We ran r²SCAN with a full core hole on an O atom (neighbours Ga at 1.83 Å (which has 4 O), Zn at 2.02 Å (5 O), In at 2.06 Å (5 O)) in a-InGaZnO4 (pristine structure from quench run 5, 1 eV line broadening, absolute energy scale set by the measured peak of ZnO) (remark: not checked against measurements; a learned potential made the glass) and found that its absolute height of the 1st of 3 peaks in the oxygen K-edge absorption spectrum is 0.76 Mb, its σ_abs at O K-edge peak 2 of 3 is 0.82 Mb and its O K-edge absorption cross section at the 3rd of 3 peaks is 0.92 Mb.
When an O atom (neighbours Ga at 1.83 Å (which has 4 O), Zn at 1.96 Å (4 O), In at 2.04 Å (5 O)) in amorphous In-Ga-Zn oxide (In:Ga:Zn = 5:1:6) (defect-free, quenched sample 1, 1 eV broadening, energy scale calibrated to ZnO's measured peak) is calculated with r²SCAN with half a core hole (remark: not checked against measurements; a learned potential made the glass), the O K-edge peak absorption cross section (single peak) is 1.55 Mb.